DFT results

r²SCAN+D3(BJ) gives C3H8ClNO4 in P21/c (at 1 GPa) a calculated VBM–CBM gap of 7.1 eV.